First-principles data

## ZrGeO4 in I41/a, (001) surface, 10.5 Å film
HSE06@PBE results
computed lowest direct bandgap: 5.944 eV

## B1 InN(001), 9.3 Å thick film
PET-OMAD-S (machine-learned potential) results
E<sub>surf</sub>: 0.8 J m⁻²

## Ni2 Pd1 in P-3m1, neutral Ni<sub>Pd</sub>, periodic cell with 27 atoms
GGA-PBE results
DOS within ~0.4 eV of E<sub>F</sub>: 1.511 states/eV per atom
electron spin polarization in an energy window around E<sub>F</sub>: -67.96 %
total magnetic moment per cell: 16.03 μB
maximum atom-resolved spin moment: 0.768 μB

## Al2 Ga1 In3 N6 in P3m1
HSEsol results
computed largest energy gap near the Fermi level: 1.355 eV
computed E<sub>gap</sub> (HOMO-LUMO): 1.355 eV

## C1 Ge4 Si1 in P3m1, Al<sub>Ge</sub> (site 4 of 4), 1 out of 16
GGA-PBE results
unit-cell parameter a: 3.769 angstrom
c: 9.429 angstrom
⟨d⟩ from the doped site to its 4 NNs: 2.425 angstrom
atomic volume change ΔΩ/Ω<sub>0</sub>: -0.074 %

## CaTlScN2 in R3m
GGA-PBEsol results
mean atomic volume: 16 Å^3/atom

## S1 Se1 Zn2 in P3m1, P<sub>S</sub> (site 2 of 2), doped with 12.5% phosphorus
DFT-LDA results
unit-cell parameter a: 3.835 angstrom
c: 12.65 angstrom
⟨d⟩ from the doped site to its 4 NNs: 2.277 angstrom
atomic volume change ΔΩ/Ω<sub>0</sub>: -0.014 %

## Ge1 O4 V1(010) in Cmmm, 9.7 Å thick film
GGA-PBEsol results
DOS within ~0.2 eV of E<sub>F</sub>: 0.359 states/eV per atom
electron spin polarization in an energy window around E<sub>F</sub>: 87.82 %
maximum atom-resolved spin moment: 1.143 μB

## zinc-blende SiGe in F-43m, (110) surface, 11.8 Å film, hydrogen-capped
PBE0@PBE results
computed E<sub>gap</sub>: 2.2 eV
lab value: Si0.5Ge0.5 (alloy, amorphous): optical gap 1.43 eV (film, hydrogenated a-Si,Ge:H, about 50 at.% Ge, magnetron sputtered, Tauc plot)

## N1 Ti1(11-20) in P-6m2, 10.1 Å thick film
GGA-PBEsol results
magnetization M: 0.0 μ_B/atom

## Hf1 N4 Ti3 in C2/m, O<sub>N</sub> (next to 2 Hf and 4 Ti), doped with 25% oxygen
GGA-PBEsol results
DOS within ~0.4 eV of E<sub>F</sub>: 0.393 states/eV per atom

## NbMnGe in P-62m, (10-10) surface, 11.0 Å film
DFT-LDA results
nearest-neighbor distance averaged over all atoms: 2.449 angstrom
slab thickness between the outermost nuclei: 9.857 angstrom
shortest interatomic distance d<sub>min</sub>: 2.335 angstrom